DFT results

compound	method	W_sep [J/m2]	closest atomic contact across the interface [Å]	interfacial dipole [eV]
cubic Na2Se (110) on a monoclinic TiS3 (001) substrate	r2SCAN+rVV10	0.309	3.00	-0.416